First-principles data

gas-phase abstraction Mo(PhMe)2 + CH3 → Mo(cyclo[C(CH2)CHCHCHCHCH])(PhMe) + CH4; ωB97M-V//ωB97X-D3(BJ); κ_Eckart (highest TS, 100 °C): 14; κ_Eckart (highest TS, 200 °C): 4.5; κ_Eckart (highest TS, 300 °C): 2.7; κ_Eckart (highest TS, 400 °C): 2
gas-phase ligand-exchange reaction WO2Cl2 + SiH(CH3)3 → WH(O)2Cl + SiCl(CH3)3; ωB97M-V//ωB97X-D3(BJ); κ_Eckart (highest TS, 100 °C): 1; κ_Eckart (highest TS, 200 °C): 1; κ_Eckart (highest TS, 300 °C): 1; κ_Eckart (highest TS, 400 °C): 1
gas-phase conversion of TaHF4 to TaH2F3 via protonolysis by H2 with release of HF; ωB97M-V//ωB97X-D3(BJ); κ_Eckart (highest TS, 100 °C): 1; κ_Eckart (highest TS, 200 °C): 1; κ_Eckart (highest TS, 300 °C): 1; κ_Eckart (highest TS, 400 °C): 1
the gas-phase addition Nb((CH3)3CN)(N(CH3)2)3 + N2H4 → Nb((CH3)3CNH)(N(CH3)2)3(NH2NH); ωB97M-V//ωB97X-D3(BJ); κ_Eckart (highest TS, 100 °C): 6.7; κ_Eckart (highest TS, 200 °C): 2.9; κ_Eckart (highest TS, 300 °C): 2; κ_Eckart (highest TS, 400 °C): 1.6
gas-phase ligand exchange Ni(acac)2 + Al(CH3)3 → Ni(acac)(CH3) + Al(acac)(CH3)2, acac: acetylacetonate; ωB97M-V//ωB97X-D3(BJ); κ_Eckart (highest TS, 100 °C): 1; κ_Eckart (highest TS, 200 °C): 1; κ_Eckart (highest TS, 300 °C): 1; κ_Eckart (highest TS, 400 °C): 1
gas-phase addition of H2S to WOCl4 to form W(OH)(SH)Cl4; ωB97M-V//ωB97X-D3(BJ); κ_Eckart (highest TS, 100 °C): 3.4; κ_Eckart (highest TS, 200 °C): 2.1; κ_Eckart (highest TS, 300 °C): 1.6; κ_Eckart (highest TS, 400 °C): 1.4
gas-phase ligand exchange Ta((CH3)3CN)(N(CH3)2)3 + BH3 → TaH((CH3)3CN)(N(CH3)2)2 + BH2N(CH3)2; ωB97M-V//ωB97X-D3(BJ); κ_Eckart (highest TS, 100 °C): 1; κ_Eckart (highest TS, 200 °C): 1; κ_Eckart (highest TS, 300 °C): 1; κ_Eckart (highest TS, 400 °C): 1
the gas-phase protolysis Pt(MeCp)(CH3)3 + CH3SH → Pt(CH3S)(MeCp)(CH3)2 + CH4; ωB97M-V//ωB97X-D3(BJ); κ_Eckart (highest TS, 100 °C): 3.2; κ_Eckart (highest TS, 200 °C): 1.9; κ_Eckart (highest TS, 300 °C): 1.5; κ_Eckart (highest TS, 400 °C): 1.4
gas-phase conversion of IrHF5 to IrH2F4 via protonolysis by H2 with release of HF; ωB97M-V//ωB97X-D3(BJ); Eckart tunneling factor at the highest transition state (100 °C, doublet path): 22; Eckart tunneling factor at the highest transition state (200 °C, doublet path): 4.4; Eckart tunneling factor at the highest transition state (300 °C, doublet path): 2.5; Eckart tunneling factor at the highest transition state (400 °C, doublet path): 1.9
gas-phase oxygen transfer Ru(cymene) + N2O → RuO(cymene) + N2, cymene: p-cymene; ωB97M-V//ωB97X-D3(BJ) (ωB97X-V for some structures); κ_Eckart at 100 °C for the highest TS on the triplet path: 1; κ_Eckart at 200 °C for the highest TS on the triplet path: 1; κ_Eckart at 300 °C for the highest TS on the triplet path: 1; κ_Eckart at 400 °C for the highest TS on the triplet path: 1
gas-phase ligand-exchange reaction ZrF4 + SiH2I2 → ZrF3I + SiH2FI; ωB97M-V//ωB97X-D3(BJ); κ_Eckart (highest TS, 100 °C): 1; κ_Eckart (highest TS, 200 °C): 1; κ_Eckart (highest TS, 300 °C): 1; κ_Eckart (highest TS, 400 °C): 1
gas-phase reaction Hf(MeCp)2(CH3)2 + SiF(OH)(OSiH3)2 → Hf(OSiF(OSiH3)2)(MeCp)2(CH3) + CH4, second reactant: a molecular model of a silanol beside a fluoride; surface modeled: silica; ωB97M-V//ωB97X-D3(BJ); κ_Eckart (highest TS, 100 °C): 1.1; κ_Eckart (highest TS, 200 °C): 1; κ_Eckart (highest TS, 300 °C): 1; κ_Eckart (highest TS, 400 °C): 1